First-principles data

Li2FeBr5 (space group Cm) was studied in PBEsol, where its net magnetic moment μ equals 0.00 Bohr magnetons per atom.
C6H8N2 (space group P2_1/c) was studied in evGW0@r2SCAN, where its calculated E_g (direct) equals 5.985 eV.
the Nb-Au compound Nb3Au2 (space group I4/mmm) (ε_[001] = -3%, uniaxial) was studied in r²SCAN, where its strain averaged over the two transverse directions equals 1.030 %.
the osmium iridium cobalt silicide Os4IrCoSi2 (space group P-4m2) was studied in r²SCAN, where its formation energy per atom equals 0.06 eV atom⁻¹.
the Ni-Sn-Al compound Ni7SnAl4 (space group P-3m1) was studied in r²SCAN (remark: without LO-TO splitting), where its highest Γ-point phonon frequency equals 393 cm⁻¹.
the zinc manganese germanide ZnMnGe (space group P4/nmm) (lattice fixed to that of MgMnGe) was studied in r²SCAN (remark: doubtful), where its lowest optical phonon frequency at Γ (imaginary shown as negative) equals 67.22 cm⁻¹.
Within LDA, the Pt-Au-Sn compound Pt4Au3Sn (space group I4/mmm) (remark: doubtful: it includes the strain energy of another functional's geometry) is found to have a formation energy per atom of -0.07 eV atom⁻¹.
Within r²SCAN, AuSn (space group P4/mmm) is found to have a density of states within about 0.2 eV of the Fermi energy of 0.425 states/eV per atom, a mean carrier speed at the Fermi energy of 12.28 10⁵ m/s, an elastic constant C11 of 84.05 GPa, an elastic constant C12 of 81.56 GPa, an elastic constant C13 of 82.65 GPa and an elastic constant C33 of 89.43 GPa.
Within PBEsol, the Ti-V-Cr compound TiV2Cr (space group Fm-3m) is found to have an elastic constant C44 of 19.72 GPa, a ν (Hill average) of 0.417, a v_L (polycrystal) of 6.016 km/s, a polycrystalline shear wave velocity of 2.272 km/s and a Θ_D (elastic) of 325.4 K.
Co2Al (space group P63/mmc) was studied in PBEsol, where its formation energy per atom equals -0.16 eV atom⁻¹.
Within PBEsol+D3(BJ), hexagonal InGaO3 (sheared by +0.75% between the [1-100] and [0001] axes) is found to have a calculated electronic band gap of 1.53 eV. In the lab, unstrained InGaO3 (β-Ga2O3 type, C2/m) shows a band gap of 3.3 eV (approximate).
the lead selenide PbSe2 (space group Pbcn) was studied in PBE0 (remark: doubtful), where its k (589 nm) equals 0.698.